DFT results

Formula & Symmetry & Case & Theory & Result \\
\hline
Al$_3$InAsSb$_3$ & Amm2, #38 & - & rev-vdW-DF2 & computed band gap 0.24 eV \\
Ge$_2$STe & R3m, #160 & at 2 GPa & r2SCAN+rVV10 & mean atomic volume 22.6 Å3/atom \\